Computed values

| formula | system | method | remark | result |
|---|---|---|---|---|
| silanol-terminated SiO2 (α-cristobalite, (101) face) with 4.9 single ≡Si–OH sites per nm² | O atom (in Cl3H2HfO2Y; bonded to 2 H and Y) of the adsorbed product of the step Y-O-H* + HfCl4 → Y-O-HfCl3* + HCl (earlier: YCp3 binds at O-H and loses Cp as CpH, then H2O replaces the grafted group's Cp with OH, releasing CpH (twice)), surface coverage 0.61 nm⁻² | r²SCAN ΔSCF on r²SCAN+rVV10 geometries | not checked against measurements; one OH had gained or lost an atom beforehand, which the equation doesn't show; the product may have lower forms | core-level O 1s binding-energy shift (relative to O bonded to 2 H in gaseous H2O) -0.04 eV; initial-state part of the O 1s shift (relative to O bonded to 2 H in gaseous H2O) 1.45 eV; final-state (screening) part of the O 1s shift (relative to O bonded to 2 H in gaseous H2O) -1.49 eV |
| atomic oxygen on Cu(111) | O at its most stable site, 2.0 atoms/nm² | r²SCAN+rVV10 on rescaled rev-vdW-DF2 geometries | the same calculation in rev-vdW-DF2 missed its lab check on pure metals | adsorption energy (O taken from gaseous H2O minus H2, negative if exothermic) 0.60 eV |
| O vacancy holding two H in amorphous In-Ga-Zn oxide (In:Ga:Zn = 2:3:1) | site-averaged value | HSE06 + transition-state theory with r²SCAN prefactors | a learned potential made the glass; not checked against measurements; in r2SCAN it would probably ionise first at some sites; a larger cell would probably lower r2SCAN's barrier at some sites | log10 of the lowest-barrier hop's rate per second (charge 0, from two H on metals to H2, at 100 °C) -4.7; log10 of the lowest-barrier hop's rate per second (charge 0, from two H on metals to H2, at 250 °C) 0.5; log10 of the lowest-barrier hop's rate per second (charge 0, from two H on metals to H2, at 400 °C) 3.4 |
| hydroxyl-covered (0001) face of alpha-Al2O3 with 15.3 bridged OH groups/nm² | band of the bend of OH bonded to two Al (the lower in wavenumber of 2 such; 2 modes per cell) at the reacting site before the step O-H* + SiH2Cl2 → O-SiH2Cl* + HCl, computational cell 1.4 nm² in area | DFT (PBEsol) | not checked against measurements; less sure, as it couples to atoms that were held | infrared intensity (per cell, field normal to the surface) 11 km/mol |
| amorphous form of InGaZnO4 | Zn atom (bonded to 4 O at 1.88 to 2.05 Å), quenched structure 4, no defects | HSE06 on r²SCAN geometries | such values missed their lab check; a learned potential made the glass | quadrupole coupling C_Q of ⁶⁷Zn -23.9 MHz |
| the gas-phase reaction Co(CO)2(NO)(NH3) → Co(CO)(NO)(NH3) + CO | - | PBE0-D3(BJ) | this method missed its lab check; the functionals disagree widely | bond dissociation enthalpy at 298 K 125.2 kJ/mol; reaction entropy at 298 K and 1 bar 157 J/(mol K) |
| clean Pt(111) surface | one impact of a neutral 6.8 eV Xe atom, angle to normal: 45°, impact parameters: 1.37 Å and 0.74 Å (two top-layer Pt atoms), slab temperature: 0 K, time: at max. force on projectile | RPBE on r²SCAN geometries | not checked against measurements; one trajectory, not a mean | potential energy (relative to the slab at rest and the projectile far away) 3.40 eV |
| the aqueous conversion of [LaF(OH)(H2O)6]⁺ (dodecahedral, singlet) to [LaF(OH)(H2O)4]⁺ (octahedral, singlet) | balanced by liquid water | ωB97M-V/SMD//B3LYP-D4 with 12 explicit outer waters and a learned potential's vibrations | not checked against measurements; unsure by about 10 kJ/mol | standard Gibbs energy change at 25 °C 43.0 kJ/mol |
| an isolated pair of neutral P and Co atoms | lowest electronic state found, relative to the separate atoms | scalar-relativistic CCSD(T) | not checked against measurements | interaction energy (0.5 Å apart) 796.5 eV; interaction energy (0.6 Å apart) 460.4 eV; interaction energy (0.7 Å apart) 270.4 eV; interaction energy (0.8 Å apart) 153.9 eV; interaction energy (0.9 Å apart) 89.04 eV; interaction energy (1 Å apart) 53.09 eV |
| O vacancy occupied by a single H atom in amorphous In-Ga-Zn-O (In:Ga:Zn = 10:1:1) | 4-site average, 4 In around the site | hybrid DFT (HSE06) | a learned potential made the glass; not checked against measurements; in r2SCAN it would probably ionise first at some sites | lowest single-hop barrier (charge +1, H moves among the metals) 1.29 eV |
| oxidative addition (OA) saddle point of the gas-phase reaction Co(CO)3 + NH3 → CoH(NH2)(CO)3 | on the doublet surface | ωB97X-D3(BJ) | - | magnitude of the imaginary frequency 988 cm-1; total Hirshfeld charge on the first reactant's atoms 0.07 e; net spin population on the first reactant's atoms 0.93 |
| Y in place of Hf paired with a vacancy of O at the 180° domain wall on (100) in polar orthorhombic (Pca21) HfO2 | with the tetragonal pattern kept and the polar layers in register, charge +1, defect at (0, 0, 0) and (0.25, -0.25, 0.25) of the non-polar parent's cell, 3-fold O site, one defect per 51 Å² of wall | PBEsol on r²SCAN+rVV10 geometries | not checked against measurements; the defect changes its form as the wall passes; a layer can be half reversed, so the wall's places are only nominal; the wall slides freely from some places; the fixed cell favours places midway through a step; the wall is held partway through a step, so it depends on the defects' spacing; uncorrected for its images' field, which can attract the wall | binding energy to the wall (positive if they attract) 0.437 eV |
| [Cr(HO2)2(H2O)4]+ in aqueous media | octahedral, quartet, ligand bound by 2 O, protonated at O ×2; ligand, in any protonation state: peroxide | ωB97M-V/SMD//B3LYP-D4 with no outer waters | - | intrinsic atomic orbital charge on Cr 1.50 e; mean intrinsic atomic orbital charge per HO2 ligand -0.56 e; mean intrinsic atomic orbital charge per water ligand 0.15 e; intrinsic atomic orbital charge on the most positive H 0.444 e; spin population on Cr 2.94 |
| beta-Si3N4 | interstitial Rh atom (Rh(i)), overall spin moment 1 μB when the defect charge is +2, 2 μB when it is +1 | DFT (r2SCAN) | from an extrapolated curve; such barriers missed their lab check, and real ones can be far lower | Marcus capture barrier (hole capture at charge +1) 0.17 eV |
| atomic N on Si-terminated PtSi(011) (axes b < a < c) | - | r²SCAN+rVV10//rev-vdW-DF2 | the same calculation in rev-vdW-DF2 missed its lab check; the surface itself rearranges | formation energy (against NH3(g) and H2(g)) 1.56 eV |
| aqueous half-reaction [Mn(HO2)2(H2O2)(OH)(H2O)2] + e⁻ ⇌ [Mn(HO2)3(H2O)3]⁻ | ligand, in any protonation state: peroxide | r²SCAN-D4/SMD//B3LYP-D4 with 12 explicit outer waters | the method's mean absolute error on like measurements is 0.30 V | standard reduction potential vs SHE -0.37 V |
| bare Mo(110) | tetrakis(dimethylamido)molybdenum adsorbed on a full inhibitor layer of aniline (bound by aniline → C6H6N* + ½ H2; 2.6 per nm²), less one molecule per cell,, 1.54 nm² cell | transition-state theory on optB88-vdW//r²SCAN+rVV10 | not checked against measurements; its electronic state is in doubt; with estimated vibrations | Arrhenius activation energy of molecular desorption (250 °C) 0.98 eV; log10 of the rate constant of molecular desorption in s⁻¹ (150 °C) 6.9; log10 of the rate constant of molecular desorption in s⁻¹ (250 °C) 9.2; log10 of the rate constant of molecular desorption in s⁻¹ (350 °C) 10.7 |
| hydroxylated monoclinic HfO2 (-111) facet with 2.3 terminal OH and 2.3 μ-OH groups per nm² | C atom (in C12H15HfO; bonded to H, 2 C and Hf; one of 8 alike) of the adsorbed product of the step O-Hf(MeCp)2(OMe)* + H2O → O-Hf(MeCp)2(OH)* + MeOH (earlier: Hf(MeCp)2Me(OMe) binds at O-H and loses Me as CH4), surface coverage 0.76 nm⁻² | r²SCAN ΔSCF on r²SCAN+rVV10 geometries | its lab check passed, but had no case like this; the product may have lower forms | core-level C 1s binding energy (from the vacuum level of the adsorbate-free surface, calibrated to one measured line) 289.71 eV |
| clean Ru(0001) surface | dicarbonyl(cyclopentadienyl)(ethyl)ruthenium adsorbed on a full inhibitor layer of aniline (bound by aniline → C6H6N* + ½ H2; 1.9 per nm²), less one molecule per cell,, supercell area 1.57 nm², p_gas = 10 Pa | transition-state theory on r²SCAN+rVV10 | not checked against measurements; with estimated vibrations | log10 of the equilibrium fractional coverage by the intact molecule, ignoring reactions (250 °C) 0.0 |
| N DB with three Ga back bonds near the SiO2/GaN interfaces on the polar faces | 0.8 Å into the GaN from interface 2, the N face, (000-1), of GaN against SiO2, total charge 0, reaction: N• + H2 → N-H + H | hybrid DFT (HSE06) | one path at one site in one model; a higher saddle may be missing; not checked against measurements | energy of the transition state relative to the neutral dangling bond alone and H2 in the gas 0.66 eV |
| amorphous In-Ga oxide (In:Ga = 1:1) | O atom (bonded to 2 In and 1 Ga; 2.56 Å from the defect) at an O vacancy (charge 0; the missing O was bonded to 1 In and 3 Ga; nearest metals In at 1.5 Å, Ga at 1.6 Å, Ga at 2.7 Å, Ga at 2.7 Å and Ga at 3.1 Å) | DFT (r2SCAN) | not checked against measurements; a learned potential made the glass; includes a lasting rearrangement of the glass; with the core hole its sign may differ | initial-state O 1s binding-energy shift (relative to its element's mean in the defect-free film) -0.15 eV; initial-state O 1s binding-energy shift (relative to the same atom without the defect) 0.04 eV |
| amorphous In-Ga-Zn-O (In:Ga:Zn = 3:1:2) | Zn atom (neighbours O at 1.87, 1.97, 1.98 and 2.01 Å; nearest metal Zn at 2.85 Å), quenched structure 5, no defects | DFT (r2SCAN) | not checked against measurements; a learned potential made the glass | initial-state Zn 1s binding-energy shift (relative to its element's mean in the defect-free film) -0.06 eV |
| clean monoclinic ZrO2(-111) slab | C atom (bonded to 2 H, N and C, and to Zr of the surface) of intact adsorbed Hf(NEtMe)4, surface coverage 0.75 nm⁻² | r²SCAN ΔSCF on r²SCAN+rVV10 geometries | not checked against measurements | core-level C 1s binding-energy shift (relative to C bonded to 2 H, N and C in gaseous Hf(NEtMe)4) -0.11 eV; initial-state part of the C 1s shift (relative to C bonded to 2 H, N and C in gaseous Hf(NEtMe)4) 1.33 eV; final-state (screening) part of the C 1s shift (relative to C bonded to 2 H, N and C in gaseous Hf(NEtMe)4) -1.44 eV |
| CH3C adlayer on the Si/Ti-terminated C54-TiSi2(131) surface (a < b < c) | slab area 1.11 × 10⁻¹⁴ cm² per cell | rev-vdW-DF2 | not checked against measurements | mean formation energy per adsorbate (0.9 per nm², against CH4(g) and H2(g)) 1.32 eV; mean formation energy per adsorbate (1.8 per nm², against CH4(g) and H2(g)) 1.27 eV; mean formation energy per adsorbate (2.7 per nm², against CH4(g) and H2(g)) 1.34 eV; mean formation energy per adsorbate (3.6 per nm², against CH4(g) and H2(g)) 1.38 eV; mean formation energy per adsorbate (5.4 per nm², against CH4(g) and H2(g)) 1.46 eV; mean formation energy per adsorbate (7.2 per nm², against CH4(g) and H2(g)) 1.58 eV |
| H-covered Ge(001)-2×1, with its top layer of Si | reaction H* + H* → H2(g) (recombinative desorption) with one atom from each of two neighbouring top atoms that aren't dimerised (SiH-H and SiH-H), slab model with a 2.56 nm² lateral cell | r²SCAN+rVV10 | not checked against measurements | reaction energy (to the separated products) 0.25 eV; reaction energy (to the adsorbed products, before desorption) 0.25 eV; desorption energy of the gaseous product 0.01 eV |
| an isolated pair of neutral Nb and Tc atoms | lowest electronic state found, spin-unrestricted | scalar-relativistic r²SCAN | - | net number of unpaired spins (0.9 Å apart) 0.00; net number of unpaired spins (1 Å apart) 0.00; net number of unpaired spins (1.8 Å apart) 0.00 |
| adsorbed Ru cluster of size n = 3 on Rh(111) | unreacted with the surface | r²SCAN+rVV10 | this method missed its lab check; the slab's magnetism may be an artefact; its magnetic state differs between methods | energy of the heaped or upright form less the flat-lying form 1.77 eV |
| a vacancy of Se beside a vacancy of Se in the same plane in free-standing monolayer 2H-MoSe2 | - | hybrid DFT (HSE06) | not checked against measurements | binding energy (positive if they attract) (between neutral defects) 0.08 eV |
| HF2⁻ attack on the phosphosilicate glass (PSG) model cluster SiF3-OPO(OH)2 in water with rupture of the Si–O bond | associative attack at 1 molar etchant, with 3 more water molecules included explicitly | r²SCAN-D4/SMD//B3LYP-D4 | this method missed its lab check; the change with temperature is unreliable | log10 of the Eyring rate per bond in s⁻¹ (80 °C, 1 mol/L of etchant) 7.6 |
| gas-phase ion-pair formation e⁻ + AlMe3(C2H4) → AlMe3⁻ + C2H4⁺ + e⁻ | - | PBE0-D3(BJ)//ωB97X-D3(BJ) | not checked against measurements | thermochemical threshold energy at 0 K 10.54 eV |
| pseudomorphic aluminum on a bare TiN (100) surface | - | r²SCAN+rVV10 | - | biaxial misfit strain (positive if stretched) (against its own fcc (100)) 5.9 % |
| O vacancy decorated with NH near the interface of amorphous HfO2 on amorphous In3GaZn2O8 | d_int = 0.5 Å (in a-In3GaZn2O8, from interface #1) | DFT (r2SCAN) | one site in one model; a lower structure may be missing; the passivant doesn't stay bonded at the defect; includes a wider rearrangement of the stack; not checked against measurements | binding energy (positive if bound) relative to a free NH radical (charge +2 before and after) 2.68 eV; binding energy (positive if bound) relative to a free NH radical (Fermi level at the VBM of amorphous In3GaZn2O8) 3.44 eV |